Simulation summary

(110) ScSbSe surface in P4/nmm, tetragonal, film thickness 10.7 Å
functional: LDA
calculated band gap E_g: 0.00 eV